GaAlNP [P3m1]
functional: HSE06
computed energy gap between occupied and unoccupied states: 0.000 eV

Sb2SnZn [I-42d], Sb-site P, 1 in 16
functional: PBEsol+D3(BJ)
computed energy gap between occupied and unoccupied states: 0.076 eV